At the r2SCAN-D4//ωB97X-D3(BJ) level, gaseous Ta(NH2)2 (name: diamidotantalum) (remark: not checked against measurements) shows a vertical ionization energy of 6.39 eV, a vertical electron affinity of 0.10 eV, an adiabatic electron affinity of 0.16 eV and an anion vertical detachment energy of 0.25 eV. At the CCSD(T)//ωB97X-D3(BJ) level, gaseous HfCl3Br (name: bromotrichlorohafnium) (remark: not checked against measurements) shows a vertical ionization energy of 11.37 eV, an adiabatic ionization energy of 10.99 eV, a vertical electron affinity of 0.51 eV, an adiabatic electron affinity of 1.18 eV and an anion vertical detachment energy of 2.22 eV. At the B2GP-PLYP-D3(BJ)//ωB97X-D3(BJ) level, gaseous SnH3(OH) (name: trihydrido(hydroxo)tin) (remark: not checked against measurements) shows a vertical ionization energy of 10.90 eV and an adiabatic ionization energy of 10.27 eV. According to CCSD(T)//ωB97X-D3(BJ), gaseous GeF (name: fluorogermylidyne radical) (remark: not checked against measurements) has a vertical ionization energy of 7.61 eV, an adiabatic ionization energy of 7.50 eV, a vertical electron affinity of 0.90 eV, an adiabatic electron affinity of 0.97 eV and an anion vertical detachment energy of 1.07 eV. At the B2GP-PLYP-D3(BJ)//ωB97X-D3(BJ) level, gaseous SnCl(OH) (name: chloro(hydroxo)tin) (remark: not checked against measurements) shows a vertical ionization energy of 10.28 eV, an adiabatic ionization energy of 9.80 eV, a vertical electron affinity of 0.78 eV, an adiabatic electron affinity of 1.02 eV and an anion vertical detachment energy of 1.15 eV. At the PBE0-D3(BJ)//ωB97X-D3(BJ) level, gaseous CHF2CF2CHF2 (name: 1,1,2,2,3,3-hexafluoropropane) shows a vertical ionization energy of 12.21 eV and an adiabatic ionization energy of 11.25 eV. At the ωB97M-V//ωB97X-D3(BJ) level, gaseous IrCl(CO)3 (name: tricarbonylchloroiridium) (remark: not checked against measurements) shows a vertical ionization energy of 9.06 eV, an adiabatic ionization energy of 8.90 eV, a vertical electron affinity of 1.28 eV, an adiabatic electron affinity of 1.50 eV and an anion vertical detachment energy of 1.77 eV. According to ωB97M-V//ωB97X-D3(BJ), gaseous GaCl2(dmae) (name: dichloro(2-dimethylaminoethoxo)gallium) (remark: not checked against measurements) has a vertical ionization energy of 9.73 eV, an adiabatic ionization energy of 9.05 eV, an adiabatic electron affinity (the anion is rearranged) of 0.41 eV and an anion vertical detachment energy (the anion is rearranged) of 3.08 eV. According to PBE0-D3(BJ)//ωB97X-D3(BJ), gaseous Zr(MeCp) (name: (methylcyclopentadienyl)zirconium) (remark: not checked against measurements; a ground state's spin is unsure) has a vertical ionization energy of 5.36 eV, an adiabatic ionization energy of 5.36 eV, a vertical electron affinity of 0.58 eV and an adiabatic electron affinity of 0.61 eV. At the CCSD(T)//ωB97X-D3(BJ) level, gaseous Ga(MeCp) (name: (methylcyclopentadienyl)gallium) (remark: not checked against measurements) shows a vertical ionization energy of 8.53 eV and an adiabatic ionization energy of 7.97 eV. At the B2GP-PLYP-D3(BJ)//ωB97X-D3(BJ) level, gaseous AlCl2(NMe3) (name: dichloro(trimethylamine)aluminium) (remark: not checked against measurements) shows a vertical ionization energy of 6.96 eV, an adiabatic ionization energy of 5.74 eV, a vertical electron affinity of 0.41 eV, an adiabatic electron affinity of 1.16 eV and an anion vertical detachment energy of 2.18 eV. According to ωB97M-V//ωB97X-D3(BJ), gaseous PdS (name: palladium monosulfide) (remark: not checked against measurements) has a vertical ionization energy of 8.43 eV, an adiabatic ionization energy of 8.42 eV, a vertical electron affinity of 1.86 eV, an adiabatic electron affinity of 1.89 eV and an anion vertical detachment energy of 1.90 eV. At the B2GP-PLYP-D3(BJ)//ωB97X-D3(BJ) level, gaseous SBr2 (name: sulfur dibromide) (remark: not checked against measurements) shows a vertical ionization energy of 9.15 eV, a vertical electron affinity of 0.89 eV, an adiabatic electron affinity of 2.25 eV and an anion vertical detachment energy of 3.58 eV. According to ωB97M-V//ωB97X-D3(BJ), gaseous CH2FO (name: fluoromethoxy radical) (remark: not checked against measurements) has a vertical ionization energy of 12.24 eV, an adiabatic ionization energy (the cation is rearranged) of 7.19 eV, a vertical electron affinity of 2.09 eV and an anion vertical detachment energy of 2.95 eV. At the CCSD(T)//ωB97X-D3(BJ) level, gaseous SiI3 (name: triiodosilyl radical) (remark: not checked against measurements) shows a vertical ionization energy of 7.91 eV, a vertical electron affinity of 2.33 eV, an adiabatic electron affinity of 3.25 eV and an anion vertical detachment energy of 3.67 eV. At the PBE0-D3(BJ)//ωB97X-D3(BJ) level, gaseous AlCl(NCO) (name: chloro(isocyanato)aluminium) (remark: not checked against measurements) shows a vertical ionization energy of 8.82 eV, an adiabatic ionization energy of 7.81 eV, a vertical electron affinity of 1.72 eV, an adiabatic electron affinity of 2.24 eV and an anion vertical detachment energy of 2.79 eV.